Calculated properties

Compound  Space group  Case  Functional  Energy relative to the R-3m order with 29% unlike pairs [meV/atom]
Pb5SSe2Te2  No. 166  R-3m atomic arrangement with 14% mixed pairs  GFN1-xTB (tight binding)  -0.162